K5TlF8 (I-4) by HSE => calculated band gap 5.08 eV